First-principles data

Crystal, Symmetry, System, Functional, Remark, Result
strontium zinc oxide, No. 166, -1.2% biaxial strain in the (0001) plane, SevenNet-0 (machine-learned potential), -, E_strained − E_unstrained 1.371 meV atom⁻¹; mean in-plane stress σ_∥ (positive = tensile) -0.943 GPa
ordered Sc0.5Al0.5N, No. 160, "-3% biaxial strain in the (11-20) plane, other dimensions held", r²SCAN, -, E_strained − E_unstrained 31.39 meV atom⁻¹; mean in-plane stress σ_∥ (positive = tensile) -13.83 GPa
InAl2P3, Imm2, "+2.4% biaxial strain in the (001) plane, other dimensions held", SevenNet-0 (machine-learned potential), -, E_strained − E_unstrained 13.44 meV atom⁻¹; mean in-plane stress σ_∥ (positive = tensile) 3.791 GPa
InAl2PAs2, No. 119, -2% uniaxial strain along [110], TM, -, E_strained − E_unstrained 1.892 meV atom⁻¹; uniaxial normal stress (compression negative) -1.246 GPa
Al2ZrO5, Cmcm, +0.5% biaxial strain in the (001) plane, MACE-MPA-0 (machine-learned potential), -, E_strained − E_unstrained 0.496 meV atom⁻¹; mean in-plane stress σ_∥ (positive = tensile) 1.367 GPa
BaSrCdAs2, No. 36, -1% biaxial strain in the (001) plane, PET-OMat-S (machine-learned potential), -, E_strained − E_unstrained 1.467 meV atom⁻¹; mean in-plane stress σ_∥ (positive = tensile) -0.774 GPa
β-tellurium trioxide, -, +0.8% biaxial strain in the (10-10) plane, PBEsol, -, E_strained − E_unstrained 1.236 meV atom⁻¹; mean in-plane stress σ_∥ (positive = tensile) 2.102 GPa
InSbF6, No. 12, +0.75% shear strain between [100] and [010], SevenNet-l3i5+D3(BJ) (machine-learned potential), "doubtful: the cells may differ in a second way, such as a distortion that only some of them made, so their differences needn't come from the stated change", E_strained − E_unstrained -1.491 meV atom⁻¹